{"compound": "ZrNbRu2", "space_group": "P4/mmm", "method": "DFT (LDA)", "V/N [Å3/atom]": 16}